{"formula": "Bi2Te5", "sg": "Fdd2", "xc": "DFT (PBEsol)", "formation energy per atom [eV atom⁻¹]": 0.00}
{"formula": "intermetallic Nb₂W₃Ta₄", "sg": "P3̄m1, no. 164", "xc": "hybrid DFT (HSE06)", "cell volume per atom [A^3/atom]": 17.1}
{"formula": "AuTlBr₄ (gold thallium bromide)", "sg": "C2/m, no. 12", "case": "-1.5% biaxial strain parallel to (010)", "xc": "CAM-B3LYP", "calculated direct gap E_g,dir [eV]": 4.254}
{"formula": "ordered Sn₀.₂Ge₀.₈Se₀.₈Te₀.₂", "sg": "R3m, no. 160", "case": "+0.75% biaxial strain parallel to (0001)", "xc": "SevenNet-l3i5 (machine-learned potential)", "cell volume per atom [A^3/atom]": 25.8}
{"formula": "Ta2NbWGe2Si6", "sg": "I4mm", "xc": "DFT (r2SCAN)", "cell volume per atom [A^3/atom]": 14.7}
{"formula": "K₃Nb₂BiO₉ (potassium niobium bismuth oxide)", "sg": "P3̄m1, no. 164", "xc": "DFT (PBEsol)", "cell volume per atom [A^3/atom]": 13.2}
{"formula": "SrBi₂SnO₆ (strontium bismuth tin oxide)", "sg": "R3, no. 146", "case": "under 4 GPa pressure", "xc": "DFT (PBEsol)", "remark": "without LO-TO splitting", "highest phonon wavenumber at q = 0 (without LO–TO splitting) [cm-1]": 590}
{"formula": "HfTiNbAu", "sg": "P4mm", "xc": "hybrid DFT (HSE06)", "cell volume per atom [A^3/atom]": 18.3}
{"formula": "intermetallic MnCu₄In", "sg": "F4̄3m, no. 216", "xc": "DFT (PBEsol)", "remark": "without LO-TO splitting", "highest phonon wavenumber at q = 0 (without LO–TO splitting) [cm-1]": 346}
{"formula": "L12 PtNi₃", "sg": "Pm3̄m, no. 221", "case": "+2% biaxial strain parallel to (110)", "xc": "MGGAC", "magnetic moment [μ_B/atom]": 0.73, "measured": "unstrained PtNi3 (Cu3Au type, Pm-3m): saturation moment per atom 0.415 μB (0 K, ordered state)"}
{"formula": "Mg₄Te₅O₃", "sg": "R3, no. 146", "xc": "hybrid DFT (HSE06)", "harmonic mean of the directional hole effective masses [m_0]": 0.492}
{"formula": "ordered Mg₀.₄Zn₀.₆S₀.₈Se₀.₂", "sg": "I4̄m2, no. 119", "xc": "MACE-MPA-0+D3(BJ) (machine-learned potential)", "elastic constant C44 [GPa]": 27.30, "Poisson's ratio ν_H in the Hill approximation": 0.352, "longitudinal wave velocity of the polycrystalline aggregate [km/s]": 5.217, "isotropic aggregate V_S [km/s]": 2.493, "Debye temperature from elastic wave velocities [K]": 300.9}
{"formula": "CuHg₂AlTe₄ (copper mercury aluminum telluride)", "sg": "I4̄, no. 82", "xc": "evGW@r2SCAN", "calculated direct gap E_g,dir [eV]": 0.721}
{"formula": "SrRuCdH6", "sg": "R3m", "xc": "PBE0", "lowest Γ-point phonon frequency excluding acoustic modes (imaginary reported as negative) [cm-1]": 99.04}
{"formula": "ordered Ga₀.₅Al₀.₅BP₂", "sg": "Amm2, no. 38", "case": "-1% biaxial strain parallel to (001)", "xc": "vdW-DF2", "E_strain [meV per atom]": 2.158, "mean biaxial stress (tension positive) [GPa]": -2.040}
{"formula": "ordered Si₀.₅Ge₀.₅", "sg": "P4₃22, no. 95", "case": "ε_[001] = +1.2%, uniaxial", "xc": "Tersoff (force field)", "cell volume per atom [A^3/atom]": 21.4}
{"formula": "ZrMn₂As₂ (zirconium manganese arsenide)", "sg": "I4/mmm, no. 139", "xc": "DFT (PBEsol)", "cell volume per atom [A^3/atom]": 15.1}
{"formula": "Ge5SnS5Te", "sg": "P3m1", "case": "-2.4% biaxial strain in the (0001) plane", "xc": "rVV10", "cell volume per atom [A^3/atom]": 24.6}
{"formula": "zinc selenate", "sg": "I4₁/a, no. 88", "xc": "hybrid DFT (HSE06)", "calculated bandgap energy [eV]": 4.26}
{"formula": "intermetallic Nb₂Pt₃", "sg": "I4/mmm, no. 139", "xc": "DFT (PBEsol)", "remark": "without LO-TO splitting", "highest phonon wavenumber at q = 0 (without LO–TO splitting) [cm-1]": 241}
{"formula": "Tl₆WO₁₂ (thallium tungsten oxide)", "sg": "R3̄, no. 148", "xc": "r2SCAN+rVV10", "cell volume per atom [A^3/atom]": 13.5}
{"formula": "ordered AlP₀.₂₅As₀.₂₅Sb₀.₅", "sg": "I4̄2m, no. 121", "xc": "DFT (r2SCAN)", "calculated bandgap energy [eV]": 1.04}
{"formula": "HfSe (hafnium selenide)", "sg": "P6₃/mmc, no. 194", "xc": "OFR2", "orientationally averaged unscreened plasma frequency [eV]": 3.555, "Drude ħω_p (ab-plane component) [eV]": 3.501, "intraband plasma frequency ω_p (E ∥ c) [eV]": 3.660, "direction-averaged resistivity scaling figure of merit (ρ_0λ) [10⁻¹⁶ Ω m²]": 24.59, "basal-plane resistivity scaling figure of merit (ρ_0λ) [10⁻¹⁶ Ω m²]": 23.58, "c-axis resistivity–mean free path product [10⁻¹⁶ Ω m²]": 26.91}
{"formula": "Cs2NaInH6", "sg": "Fm-3m", "case": "at 1.5 GPa", "xc": "DFT (r2SCAN)", "remark": "without LO-TO splitting", "highest phonon wavenumber at q = 0 (without LO–TO splitting) [cm-1]": 1390}
{"formula": "CaBi₂HfO₆ (calcium bismuth hafnium oxide)", "sg": "R3, no. 146", "xc": "DFT (r2SCAN)", "remark": "without LO-TO splitting", "highest phonon wavenumber at q = 0 (without LO–TO splitting) [cm-1]": 659}
{"formula": "intermetallic ZrTiCuIn", "sg": "P4mm, no. 99", "xc": "DFT (PBEsol)", "unit-cell parameter a [angstrom]": 3.014, "cell parameter along the c axis [angstrom]": 7.706, "density ρ [g/cm3]": 7.532, "average nearest-neighbor distance ⟨d_NN⟩ [angstrom]": 2.763}
{"formula": "ordered Mg₀.₅Zn₀.₅RuGa", "sg": "P3̄m1, no. 164", "xc": "hybrid DFT (HSE06)", "calculated bandgap energy [eV]": 0.00}
{"formula": "intermetallic Ru₃AlNi₂", "sg": "P3m1, no. 156", "xc": "PET-OMat-S (machine-learned potential)", "lowest Γ-point phonon frequency excluding acoustic modes (imaginary reported as negative) [cm-1]": 86.89}
{"formula": "Ca2PdAu", "sg": "Fm-3m", "case": "+1% biaxial strain in the (110) plane, other dimensions held", "xc": "hybrid DFT (HSE06)", "calculated bandgap energy [eV]": 0.00}
{"formula": "infinite-layer CaCuO₂", "case": "+2% [100] uniaxial strain, lateral dimensions fixed", "xc": "DFT (r2SCAN)", "density of electronic states g(E) within roughly 0.2 eV on either side of the Fermi level [states/eV per atom]": 0.178, "⟨v_F⟩ [10⁵ m/s]": 6.671, "E_strain [meV per atom]": 4.486, "uniaxial tensile stress (negative in compression) [GPa]": 5.972}
{"formula": "ordered CdS₀.₂Se₀.₈", "sg": "R3m, no. 160", "xc": "DFT (PBEsol)", "cell volume per atom [A^3/atom]": 27.4}
{"formula": "Rb₅CuSb₂ (rubidium copper antimonide)", "sg": "R3̄m, no. 166", "xc": "PET-OMat-S+D3(BJ) (machine-learned potential)", "bulk modulus B_0 [GPa]": 15}